Simulation summary

antipolar o-ZrO2 (Pbca) doped with 3.12 cat.% La and with H on 1.56% of the anion sites, fully relaxed, single Zr31LaO63H SQS by r2SCAN+rVV10 -> mean Bader charge on La atoms 2.12 e, mean Bader charge on Zr atoms 2.69 e, mean Bader charge on O atoms -1.34 e, mean Bader charge on H atoms -0.63 e
La-doped orthorhombic Pbcn HfO2 with 6.25% of cation sites doped and charge-compensating O vacancies on 1.56% of O sites, coherent with the (111) plane of the polar phase at +2% biaxial strain, in its own most stable orientation, one SQS supercell (Hf30La2O63) by r2SCAN+rVV10 -> mean Bader charge on La atoms 2.16 e, mean Bader charge on Hf atoms 2.73 e, mean Bader charge on O atoms -1.37 e
P21/c monoclinic phase of ZrO2 with La dopants on 9.38% of cation sites and V co-dopants on 9.38%, fully relaxed, single Zr26La3V3O64 SQS by r2SCAN+rVV10 -> mean Bader charge on La atoms 2.14 e, mean Bader charge on Zr atoms 2.68 e, mean Bader charge on V atoms 2.35 e, mean Bader charge on O atoms -1.30 e
polar Pca2₁ HfO2 with cation-site La and anion-site H fractions of 6.25% and 3.12% respectively, fully relaxed, single Hf30La2O62H2 SQS by r2SCAN+rVV10 -> mean Bader charge on La atoms 2.12 e, mean Bader charge on Hf atoms 2.72 e, mean Bader charge on O atoms -1.37 e, mean Bader charge on H atoms -0.63 e
polar orthorhombic (Pca21) ZrO2 with La on 6.25% of the cation sites and compensating vacancies on 1.56% of the O sites, clamped to the polar phase's (111) plane at +3% biaxial strain, in its own lowest orientation, one quasi-random Zr30La2O63 cell by r2SCAN+rVV10 -> mean Bader charge on La atoms 2.15 e, mean Bader charge on Zr atoms 2.68 e, mean Bader charge on O atoms -1.35 e